Calculated properties

Crystal  Symmetry  Case  Theory  Remark  Result  expt.
rock-salt sodium fluoride  -  neutral H_i, supercell size: 32 atoms  DFT (PBEsol)  -  maximum displacement of a host atom from its unrelaxed position 0.099 Å  -
SnGe2STe2  Cm, #8  -  DFT (PBE)  -  calculated band gap Eg 0.6 eV  -
(010) HZO surface  P21/m, #11  t_film = 5.4 Å  DFT (PBE)  -  CBM depth below vacuum 2.7 eV  -
HfSiO4  I41/amd  -  DFT-LDA  doubtful: it includes the strain energy of another functional's geometry  ΔEf -3.6 eV atom⁻¹  formation enthalpy = -2050.6 kJ/mol, or -3.5422 eV/atom (hafnon (zircon structure), 298 K, drop solution calorimetry)
RbKAl2F8  Cmmm  neutral F vacancy (site 3 of 3), 24-atom cell, from the pure elements  r2SCAN+rVV10  doubtful: it includes the strain energy of another functional's geometry  E_f 7.3 eV  -
CoTe2  P-3m1  sheet, 3 layers  rev-vdW-DF2  -  work function φ 5.1 eV  -
Sn3Se2S4  P-1, #2  -  HSE06@PBE  -  calculated minimum direct band gap 2.016 eV  -
(110) fluorite-type strontium chloride surface  Fm-3m, #225  t_film = 12.2 Å  r2SCAN meta-GGA  -  CBM depth below vacuum 1.1 eV  -
BiSbTe3  R3m  sheet, 3 layers  HSEsol  doubtful  CBM depth below vacuum 4.7 eV  -
GeSi7  P-4m2, #115  neutral O_i, 32-atom supercell at -3% (001) epitaxial strain  DFT (PBE)  -  calculated largest energy gap near the Fermi level 0.423 eV; calculated occupied-unoccupied gap 0.423 eV  -
ZnAgPt2  Pmmm, #47  neutral H_i, 32-atom supercell at +1% (100) epitaxial strain, {100} in tetragonal indexing  r2SCAN+SOC  -  density of states N(E) averaged over approximately EF ± 0.4 eV 0.325 states/eV per atom  -
(11-20) SrRbCO3F surface  P-6m2, #187  t_film = 13.2 Å  HSE06 hybrid DFT  -  calculated band gap Eg 5.1 eV  -
tin carbide  P63mc, #186  neutral V_C (site 1 of 2), supercell size: 32 atoms  DFT (PBEsol)  doubtful  net spin magnetisation per cell 0.008 μB  -
Li8Se3S  Pm-3m, #221  -  WC  -  vL (polycrystal) 5.226 km s⁻¹; transverse elastic wave velocity in the polycrystal 3.200 km s⁻¹; Debye characteristic temperature from elastic data 406.1 K  -
TiPbBa2O6  P4mm, #99  neutral V_Ti, 40-atom host supercell, chemical potentials taken from the elemental phases  MACE-MPA-0 (machine-learned potential)  -  E_f 13.9 eV  -
Ga6InAlP2As6  Cm, #8  -  DFT-LDA  -  electron effective mass m* 0.05 m₀  -
(11-20) SnCuAuAg surface  P3m1, #156  t_film = 6.3 Å  PBE+D3  doubtful: it includes the strain energy of another functional's geometry  surface formation energy 1.1 J m-2  -
ZrO2  P42/nmc  (100) surface, 7.2 Å film  HSE06@PBE  -  IP 7.2 eV  -
(100) Pb2Mn2Ca surface  I4/mmm, #139  t_film = 4.5 Å  PET-OMat-S (machine-learned potential)  not the ground state  surface formation energy 0.6 J m-2  -
Ni4Pt3Fe3Mn2  Pm, #6  -  PET-OMat-S (machine-learned potential)  -  transverse elastic wave velocity in the polycrystal 3.066 km s⁻¹; Debye characteristic temperature from elastic data 448.2 K  -
(100) ZnAgZrC2 surface  I-4m2, #119  t_film = 4.1 Å  revPBE  -  work function φ 3.0 eV  -
ZnMg5O6  P-4m2, #115  -  MACE-MPA-0+D3(BJ) (machine-learned potential)  -  mean atomic volume 15 Å3/atom  -
A15 IrTi3  -  neutral Ir_Ti, 32-site supercell, μ_Ir at the Ir-rich limit  SevenNet-l3i5 (machine-learned potential)  -  E_f -2.0 eV  -
(10-10) SnPbS2 surface  R-3m, #166  t_film = 4.8 Å  DFT (PBE)  -  calculated minimum direct band gap 0.847 eV  -